Simulation summary

* anatase titanium dioxide (I41/amd, #141), As_O defect: DD-RSH-CAM (remark: this charge state isn't settled) off-center distance of the As dopant, charge state +7 2.34 angstrom